Simulation summary

* Sr4V4O11 (space group Cmmm): r²SCAN reflectance at 58.4 nm by TDDFT 6.5 %, reflectance at 30.4 nm by TDDFT 1.19 %, depth of absorption at 58.4 nm by TDDFT 8.6 nm, depth of absorption at 30.4 nm by TDDFT 15.9 nm
* SrAlRuO5 (space group C2/c, monoclinic): r²SCAN reflectance at 58.4 nm by TDDFT 5.9 %, reflectance at 30.4 nm by TDDFT 1.24 %, depth of absorption at 58.4 nm by TDDFT 9.3 nm, depth of absorption at 30.4 nm by TDDFT 18.1 nm